PtAl₂ [Fm3̄m], V_Al–N complex; PBEsol on rescaled r2SCAN geometries (remark: not checked against measurements; a lower, broken-up form of the interstitial isn't counted); log₁₀(N_vac/N_host) for a trapped N fraction of 0.5 at T = 100 °C -15.4; log₁₀(N_vac/N_host) for a trapped N fraction of 0.5 at T = 400 °C -8.7; log₁₀(N_vac/N_host) for a trapped N fraction of 0.5 at T = 800 °C -5.6
NiAl [Pm-3m], N trapped at a vacancy of Ni; r2SCAN+rVV10 on rescaled r2SCAN geometries (remark: not checked against measurements); log₁₀(N_vac/N_host) for a trapped N fraction of 0.5 at T = 100 °C -14.9; log₁₀(N_vac/N_host) for a trapped N fraction of 0.5 at T = 400 °C -8.4; log₁₀(N_vac/N_host) for a trapped N fraction of 0.5 at T = 800 °C -5.4
RhSi [Pnma], V_Rh–N complex; r²SCAN (remark: not checked against measurements); log₁₀(N_vac/N_host) for a trapped N fraction of 0.5 at T = 100 °C -29.7; log₁₀(N_vac/N_host) for a trapped N fraction of 0.5 at T = 400 °C -16.6; log₁₀(N_vac/N_host) for a trapped N fraction of 0.5 at T = 800 °C -10.6
IrAl [Pm-3m], N trapped at a vacancy of Al; r2SCAN+rVV10 on rescaled r2SCAN geometries (remark: not checked against measurements; the real crystal is probably full of vacancies, unlike this ideal one); log₁₀(N_vac/N_host) for a trapped N fraction of 0.5 at T = 100 °C -2.2; log₁₀(N_vac/N_host) for a trapped N fraction of 0.5 at T = 400 °C -1.3; log₁₀(N_vac/N_host) for a trapped N fraction of 0.5 at T = 800 °C -0.9
Cu [Fm3̄m], N–vacancy complex; r2SCAN+rVV10 on rescaled r2SCAN geometries (remark: not checked against measurements); log₁₀(N_vac/N_host) for a trapped N fraction of 0.5 at T = 100 °C -6.4; log₁₀(N_vac/N_host) for a trapped N fraction of 0.5 at T = 400 °C -3.9; log₁₀(N_vac/N_host) for a trapped N fraction of 0.5 at T = 800 °C -2.8
TiSi₂ [Fddd], V_Ti–N complex; r²SCAN (remark: not checked against measurements); log₁₀(N_vac/N_host) for a trapped N fraction of 0.5 at T = 100 °C -10.1; log₁₀(N_vac/N_host) for a trapped N fraction of 0.5 at T = 400 °C -5.9; log₁₀(N_vac/N_host) for a trapped N fraction of 0.5 at T = 800 °C -4.0